Simulation summary

- Ru2W3V4 in P-3m1: r²SCAN states at the Fermi level per eV per atom of its element (V 3d) 0.72, states at the Fermi level per eV per atom of its element (W 5d) 0.34, states at the Fermi level per eV per atom of its element (Ru 4d) 0.43
- WTi in Cmmm: r²SCAN hydrostatic bulk modulus 199 GPa
- CaMg5Rh2 in Immm: r²SCAN width of hyperbolic range 0.00 eV, mean interband ε2 from 800 to 2500 nm 37
- AlTi2HfC in P4/mmm: r²SCAN energy of formation -0.62 eV per atom
- InPt2Zr2 in P4/mbm: r²SCAN shear modulus 61.4 GPa, Young's modulus 163 GPa, Poisson ratio 0.33, density 11.7 g/cm³, hydrostatic bulk modulus 160 GPa, universal anisotropy index 0.18
- C7H15NO3 in P21: r²SCAN+rVV10 energy above hull 139 meV/atom, cohesive energy 4.30 eV/atom, density 1.37 g/cm³
- V2MoRh in Cmcm: r²SCAN field gradient Vzz (V) 0.27 ×10²¹ V/m², field gradient's asymmetry (V) 0.42, quadrupole coupling size (V) 0.339 MHz, highest NQR line (V) 0.071 MHz, field gradient Vzz (Mo) 3.37 ×10²¹ V/m², field gradient's asymmetry (Mo) 0.33
- Ga4CuIr2Sr in R-3m: r²SCAN mean Bader basin volume (Sr) 20.2 Å³, mean Bader basin volume (Ir) 23.8 Å³, mean Bader basin volume (Cu) 11.2 Å³, mean Bader basin volume (Ga) 16.2 Å³
- C12H8Br2O in Ccc2: r²SCAN+rVV10 bulk modulus 10 GPa
- CdSrK2Sb2 in Pmc21: r²SCAN+rVV10 electron density of states mass 0.15 m_e, effective density of conduction states at 300 K 1.4e+18 per cm³, distance to the next conduction band 0.83 eV, hole mass 0.62 m_e, hole density of states mass 1.0 m_e, effective density of valence states at 300 K 2.7e+19 per cm³
- InPt2Y in P63/mmc: r²SCAN bulk modulus 135 GPa
- Pt2Ni6Sb in P-1: r²SCAN electrons per atom (filled shells, Ni 3d) 8.9, band centre from the Fermi level (filled shells, Ni 3d) -1.95 eV, electrons per atom (filled shells, Pt 5d) 9.0, band centre from the Fermi level (filled shells, Pt 5d) -3.94 eV, electrons per atom (filled shells, Sb 5s) 1.6, band centre from the Fermi level (filled shells, Sb 5s) -11.24 eV